Computed values

HSE06-D3(BJ)//r2SCAN+rVV10 predicts that the reaction GaH(g) → GaH* (adsorption of a growth species) on H/InN(0001) (H coverage of 3/4 monolayer, surface supercell of 1.30 nm²) (remark: not checked against measurements) has an adsorption energy E(surface + adsorbate) − E(surface) − E(free adsorbate) of -2.58 eV.

r2SCAN+rVV10 with HSE06 band edges + a hydrogenic model with r2SCAN's band mass gives interstitial N in rock-salt PbSe in Fm-3m (in the growth that favours it most, with chemical potentials relative to the elements of -1.03 eV for N) (remark: a lower state may be missing; not checked against measurements) an E_f(q = 0, E_F = E_VBM) of 4.19 eV.

HISS predicts that a Si dangling bond (backed by one Ge, one O and one Si) with added OH near the interface of SiO2 on Si0.5Ge0.5(001) strained to Si (d_int = 0.7 Å (in Si0.5Ge0.5, from interface #2)) (remark: one site in one model; the site was built around H, so may be tight; a lower structure may be missing; not checked against measurements) has an energy released on binding a free OH radical (positive if bound), charge 0 throughout of 4.44 eV, an OH removal energy to a free OH radical with E_F at the Si0.5Ge0.5 valence-band maximum of 4.23 eV, a ΔE_b (positive if bound) vs. free •OH, E_F = (E_VBM + E_CBM)/2 of Si0.5Ge0.5 of 4.44 eV and a binding energy of OH (positive for bound) referenced to the free OH radical, E_F at the conduction-band minimum of Si0.5Ge0.5 of 4.44 eV.

HSE06 gives the Pt_Si defect in silicon carbodiimide nitride in Aea2, no. 41 a highest stable charge state of 1 e.

r2SCAN+rVV10 gives the etch step (*Si)SiBr3 + HBr(g) → *SiH + SiBr4(g) (HBr breaking the last Si-Si back bond; once the site has reacted with 2 HBr) on H-terminated Si(111) (one H per surface Si atom) (1.15 nm² surface cell) (remark: may include the relief of strain in an etched pit) an interatomic distance between the newly bonded Si and H atoms in the product of 1.47 Å.

r2SCAN gives cubic BN (F-43m) with O on 6.25% of the N sites (5.3×10²¹ cm⁻³) (periodic array of neutral dopants, at the undoped r2SCAN lattice, no spin-orbit coupling) (remark: the same calculation in HSE06 missed its lab check; the Fermi level is uncertain) a Fermi energy E_F above the valence-band maximum (VBM) of 5.809 eV.

r2SCAN gives a Zn atom (bonded to 4 O; 2.57 Å from the defect) at interstitial H (charge -1; as a hydroxyl; nearest metals Zn at 2.3 Å, Zn at 2.4 Å, Zn at 2.6 Å, Zn at 2.7 Å and Ga at 3.0 Å) in amorphous gallium-zinc oxide (1:2 Ga:Zn) (remark: not checked against measurements; a learned potential made the glass; metals trap two of the electrons, and in HSE06 such forms are almost never as stable as charge +1; includes a lasting rearrangement of the glass; without the cell's charged background, about 0.2 eV higher per unit of positive charge; with the core hole its sign may differ) a Zn 1s binding energy shift in the initial-state approximation, relative to the Zn mean in the pristine film of 0.13 eV and an initial-state Zn 1s core-level binding energy shift relative to the same atom in the defect-free structure of 0.11 eV.

HSE06 gives oxygen interstitial close to the amorphous Al2O3/amorphous In3GaZn2O8 interface (0.3 Å deep in a-Al2O3 from interface 1, 3 Al bonded in charge state 0, 3 Al + 1 In bonded in charge state -2) (remark: one site in one model; the defect moves or rebonds away from this site; this method missed its lab check; includes rebonding) a 1D configuration coordinate offset ΔQ, charge states 0/-2 of 17.7 amu^½ Å.

r2SCAN gives an O atom (bonded to 2 Ga and 1 Zn; 3.18 Å from the defect) at an O vacancy holding one H (charge +1; as H on metal; the missing O was bonded to 3 Ga; nearest metals Ga at 1.7 Å, Ga at 2.3 Å, Ga at 2.5 Å, Ga at 2.9 Å and Ga at 3.3 Å) in amorphous Ga-Zn oxide (Ga:Zn = 5:1) (remark: not checked against measurements; a learned potential made the glass; without the cell's charged background, about 0.2 eV higher per unit of positive charge; with the core hole its sign may differ) an O 1s binding energy shift in the initial-state approximation, relative to the O mean in the pristine film of 0.24 eV and an initial-state O 1s core-level binding energy shift relative to the same atom in the defect-free structure of 0.29 eV.

transition-state theory with Eckart tunneling on ωB97M-V//ωB97X-D3(BJ) gives the gas-phase abstraction MoCp2Cl2 + CH3 → MoCp2Cl + CH3Cl (remark: not checked against measurements) a log10 of the high-pressure-limit rate constant (cm³ molecule⁻¹ s⁻¹) at 100 °C of -20.6, a log10 of the high-pressure-limit rate constant (cm³ molecule⁻¹ s⁻¹) at 200 °C of -19.1, a log10 of the high-pressure-limit rate constant (cm³ molecule⁻¹ s⁻¹) at 300 °C of -18.1 and a log10 of the high-pressure-limit rate constant (cm³ molecule⁻¹ s⁻¹) at 400 °C of -17.4.

HSE06 ΔSCF on r2SCAN+rVV10 geometries gives a Si atom (bonded to 3 H and Si) of intact adsorbed Si2H6 on (-111)-oriented monoclinic ZrO2 after surface hydroxylation (4.5 × 10¹⁴ OH/cm² in bridging sites) (surface coverage 0.75 nm⁻²) (remark: its lab check passed, but had no case like this; a bond of the surface opens) a Si 2p3/2 core ionization energy (relative to the vacuum level of the surface with no adsorbate, calibrated using one experimental peak) of 104.26 eV.

a mean-field microkinetic model on rev-vdW-DF2 (worse than guessing on published processes) predicts that the Rh(hfac)(CO)2/H2O thermal ALD process for Rh on Rh(100) (doses: 10 Pa for 2 s then 100 Pa for 10 s, with 5 s purges, hfac: hexafluoroacetylacetonate) (remark: this model missed its lab check; the model has no sink for the precursor's carbon, so any that stays limits growth; saturation is unsure, as dense layers rebuild the surface; the precursor may go on decomposing, so the real window may end far lower) has a T_min of the ALD window (scan range 50–400 °C) of 225 °C.

LAK with a full core hole on r2SCAN geometries predicts that an O atom (neighbours Zn at 1.98 Å (which has 4 O), In at 2.15 Å (5 O), In at 2.16 Å (5 O), Zn at 2.20 Å (5 O)) in amorphous indium-zinc oxide (1:1 In:Zn) (undefected host, quenched structure no. 6, broadening width 1 eV, energies corrected to reproduce the experimental peak in ZnO) (remark: such values missed their lab check; a learned potential made the glass) has a photon energy at which the O K-edge absorption cross section first reaches 0.25 Mb of 531.14 eV, an O K-edge XAS centroid (528–548 eV) of 538.28 eV, an oxygen K-edge absorption peak energy (1st of 2 peaks) of 534.6 eV and a hν at the 2nd of 2 O K-edge absorption maxima of 537.1 eV.

r2SCAN predicts that silicon carbide in F-43m, no. 216 (uniaxial strain ⊥ (110), zero transverse strain) has a true tensile stress at 18% strain of 53.9 GPa, a true tensile stress at 21% strain of 56.2 GPa, a true tensile stress at 24% strain of 57.3 GPa, a true tensile stress at 27% strain of 57.4 GPa, a true tensile stress at 30% strain of 56.6 GPa and a true tensile stress at 33% strain of 55.0 GPa.

PBEsol gives polar orthorhombic (Pca21) HfO2 with Eu on 18.8% of the cation sites and compensating vacancies on 4.69% of the O sites (stress-free, one quasi-random Hf26Eu6O61 cell, single domain, axis 1 the long one and 3 along the polarization as counted from fluorite) (remark: not checked against measurements; the polar phase is strongly distorted; a more distorted form of the stress-free polar phase is lower; functionals disagree widely) a d33 piezoelectric coefficient of -4.1 pm/V and a d33,f of a substrate-clamped film along the c axis of -3.29 pm/V.

PBEsol on HSE06 geometries gives a nearest-neighbor Fe_Ga–N_i pair in hexagonal gallium nitride (charge -1, spin 3/2, about Cs symmetry, nucleus: Ga with 4 N at 1.92 to 1.96 Å, 3.06 Å from the atom with the most spin, mean of 2 alike) an e²qQ/h for ⁶⁹Ga of -10.5 MHz and a spin density integrated over the atom's Voronoi cell of 0.008 electrons.

r2SCAN+rVV10 predicts that N2O on W(110) precovered with 0.5 ML O in threefold hollow sites, (2×1) cell (not dissociated, surface concentration 0.88E14 cm-2) (remark: at best metastable, as a reacted form is lower in r2SCAN+rVV10) has an E_def(surface) of 0.17 eV, a ΔE_def of the adsorbate of 4.84 eV, an interaction energy of the strained adsorbate and surface in the distortion/interaction analysis of -6.34 eV, a dispersion component of the adsorption energy from the nonlocal correlation functional of -0.28 eV, a change in zero-point energy upon adsorption of -0.03 eV and a highest adsorbate harmonic frequency of 1560 cm^-1.

r2SCAN predicts that Cl trapped at a vacancy of C in Ta2C in P-3m1 (Cl next to 6 Ta) (remark: not checked against measurements; the lowest interstitial has a host atom off its site, which may take a high barrier to reach; in the undisturbed crystal it would dissolve less, bind to vacancies more strongly and perhaps move faster) has a binding energy of interstitial chlorine to the vacancy excluding ZPE (positive for attraction) of 3.63 eV and an E_b of interstitial Cl to the vacancy (with ZPE, E_b > 0 for attraction) of 3.62 eV.

harmonic transition-state theory on r2SCAN+rVV10//rev-vdW-DF2 gives the reaction Mo(PhMe)2* → Mo(cyclo[C(CH2)CHCHCHCHCH])(PhMe)* + H* on Mo(110) precovered with 9.1 CO per nm² (surface cell area 1.75 nm²) (remark: the same calculation in rev-vdW-DF2 missed its lab check on clean surfaces' barriers; any barrier to entering the layer is left out; may be too fast, as any rise to the separated fragments isn't counted) a base-10 logarithm of the reaction probability per incident gas molecule at 300 °C, if not blocked by the layer of 0.0.

HSE06 ΔSCF on r2SCAN+rVV10 geometries predicts that a Si atom (in C5H12CuSi; bonded to 4 C) of the adsorbed product of the step O-H* + Cu(hfac)(vtms) → O-Cu(vtms)* + Hhfac (vtms = vinyltrimethylsilane) on surface-hydroxylated m-HfO2(-111) (2.3 OH_t and 2.3 OH_br per nm²) (surface coverage 0.76 nm⁻²) (remark: its lab check passed, but had no case like this; the product may have lower forms) has a Si 2p3/2 core ionization energy (relative to the vacuum level of the surface with no adsorbate, calibrated using one experimental peak) of 105.46 eV.

r2SCAN+rVV10 predicts that a surface O atom (bonded to 3 Zn, and to In of the adsorbate; 0.1 Å above the adsorbate-free surface's top heavy atom; one of 2 alike) beside the adsorbed product of the step InMe3 → InMe2* + Me* on clean wurtzite ZnO(10-10) (surface coverage 0.75 nm⁻²) (remark: the product may have lower forms) has a d_min(O–Zn) of 1.95 Å, a longest O–Zn bond length of 2.06 Å and a distance from surface O to the bonded In atom of the adsorbate of 2.21 Å.

r2SCAN+rVV10 predicts that the reaction H* + H* → H2(g) (recombinative desorption) at two top atoms that face each other across a trough (Ge-H and Ge-H) on H-covered Si(110) (1.25 nm² cell) has a R(H-H) in the transition-state geometry, new bond of 0.77 Å, a transition-state interatomic distance of the Ge–H bond broken in the reaction, smaller of two values of 2.49 Å, a R(Ge-H) in the transition-state geometry, longer of the two bonds broken of 2.51 Å and a lower bound on the imaginary frequency of the transition state of 266 cm^-1.

HSE06 on r2SCAN geometries gives Au on B's site at the B core of the 30° Shockley partial in boron arsenide in F-43m, no. 216 (Burgers vector 1/6⟨112⟩, line along ⟨110⟩, glide plane (111), core structure: glide set, with its core atoms paired along the line, one defect per 13.5 Å of line) (remark: not checked against measurements) an equilibrium charge state q at the dislocation core for E_F = E_VBM + E_g/2 of 0.00 e, a ground-state charge of the defect in bulk material away from the dislocation, E_F at the middle of the band gap of -1 e, a +1/0 charge-state transition energy at the dislocation core, referenced to the bulk valence band edge of 0.21 eV, a +1/0 charge-state transition energy in the bulk crystal, away from the dislocation, referenced to the bulk valence band edge of 0.21 eV, a 0/-1 charge-state transition energy in the bulk crystal, away from the dislocation, referenced to the bulk valence band edge of 0.70 eV and a -1/-2 charge-state transition energy in the bulk crystal, away from the dislocation, referenced to the bulk valence band edge of 1.36 eV.

rev-vdW-DF2 gives ZrI4 adsorbed on Al-terminated D023-ZrAl3(110) (remark: this method missed its lab check on binding energies) a harmonic ΔG_ads at 200 °C, 10 Pa of -1.35 eV, a harmonic ΔG_ads at 300 °C, 10 Pa of -1.07 eV and a harmonic ΔG_ads at 400 °C, 10 Pa of -0.79 eV.

r2SCAN predicts that the Mn_Al defect in wurtzite aluminum nitride in P63mc, no. 186 (total magnetic moment 3 μB for q = +1 and 4 μB for q = 0) (remark: such values missed their lab check) has an emission bandwidth at 0 K for electron capture by a center of charge +1 of 0.60 eV.

optB88-vdW//rev-vdW-DF2 gives CCCHCO adsorbed on Ir(100) (remark: the same calculation in rev-vdW-DF2 missed its lab check) a ΔE_form with CH4, H2O and H2 gases as the energy reference of 4.65 eV.

r2SCAN gives an In atom (bonded to 4 O and 1 H; to 5 O without the defect; 2.17 Å from the defect) at an O vacancy holding two H (charge +2; as one H on metal and a hydroxyl; the missing O was bonded to 1 In, 1 Ga and 1 Zn; nearest metals Ga at 1.7 Å, In at 2.3 Å, Zn at 2.4 Å, In at 3.3 Å and Zn at 3.4 Å) in amorphous multicomponent oxide with In, Ga and Zn cations in a mole ratio of 2:1:2 (remark: such values missed their lab check, which had only other elements; a learned potential made the glass) a ¹¹⁵In NMR quadrupolar coupling parameter C_Q of -263 MHz and a quadrupole asymmetry parameter η of 0.64.

r2SCAN gives α-Ga2O3 (R-3c) with Mo on 1.56% of the Ga sites (6.5×10²⁰ cm⁻³) (periodic array of neutral dopants, at the undoped r2SCAN lattice, site symmetry 3) (remark: not checked against measurements) a mean radius R_1 of the first coordination shell of Mo of 2.088 Å, a min. NN distance of Mo of 2.065 Å, a largest distance from Mo to a nearest neighbor of 2.111 Å, a distance of Mo from the ideal lattice position of 0.05 Å, a total magnetization per dopant atom of 3 μB and an average nearest-neighbor distance of the replaced atom in the undoped crystal of 1.999 Å.

rev-vdW-DF2 on r2SCAN+rVV10 geometries gives one Ar atom in a-Ta3N5 (remark: not checked against measurements; a learned potential made the glass; in some cells counted from a lower form of the glass) an incorporation energy at the lowest-energy site (relative to the isolated gas species, negative if bound, median of 5 supercells) of 1.48 eV.

r2SCAN+rVV10 gives one H2 molecule in Si52N56H16 supercell representing Si-rich amorphous SiN:H with 13 at% H (at one cell's bottleneck, in a ring of 9 Si and 5 N atoms, centred 1.3 Å from the nearest atom of the undisturbed glass, closest contact H to H 1.91 Å, at the transition state) (remark: the glass is a bond-switching model) a highest harmonic vibrational wavenumber of the guest in the rigid glass of 4300 cm^-1, a 2nd highest harmonic vibrational wavenumber of the guest in the rigid glass of 880 cm^-1, a guest harm. vib. freq. (3rd highest, glass fixed) of 700 cm^-1, a 4th highest harmonic frequency from the guest-only partial Hessian of 480 cm^-1 and a 5th highest harmonic frequency from the guest-only partial Hessian of 430 cm^-1.

HSE06 on r2SCAN geometries predicts that an O atom (neighbours Ga at 1.87 Å (which has 4 O), Zn at 2.00 Å (4 O), Zn at 2.07 Å (4 O), Zn at 2.15 Å (4 O); 3.15 Å from the defect) at an O vacancy (charge +2; the missing O was bonded to 1 In, 1 Ga and 2 Zn; nearest metals Zn at 2.6 Å, In at 2.6 Å, Ga at 2.7 Å, Zn at 2.8 Å and Ga at 3.2 Å) in amorphous multicomponent oxide with In, Ga and Zn cations in a mole ratio of 1:1:4 (remark: such values missed their lab check; a learned potential made the glass) has a ¹⁷O quadrupole coupling constant (C_Q) of -2.77 MHz and a quadrupole asymmetry parameter η of 0.42.

r2SCAN+rVV10//rev-vdW-DF2 predicts that Al(CH3)2Cl on Al3Ti(110) with Al termination and an I precoverage of 6.4 per nm² (surface cell area 1.4 nm²) (remark: the same calculation in rev-vdW-DF2 missed its lab check on clean surfaces; the surface itself rearranges; the layer rearranges into a lower form than its reference; an adsorbed state may be short-lived; an adsorbate has partly split; it binds differently on the clean surface) has an adsorption energy difference from the bare surface (positive if weaker) of 0.51 eV.